| Crystal | Case | Theory | Remark | net Ir gain per ALD cycle at a substrate temperature of 100 °C [atoms/nm²] |
|---|---|---|---|---|
| thermal atomic layer deposition of iridium on the Ir(111) surface from Ir(EtCp)(cod) followed by O2 and then NH3 | doses: 10 Pa for 2 s then 100 Pa for 10 s then 100 Pa for 10 s, with 5 s purges, cod: 1,5-cyclooctadiene | a mean-field microkinetic model on rev-vdW-DF2 (worse than guessing on published processes) | this model missed its lab check; the model has no sink for the precursor's carbon, so any that stays limits growth; no growth of Ir, with solid C favoured; that may be false, as this functional puts deposition too far uphill; not yet steady | 0.00 |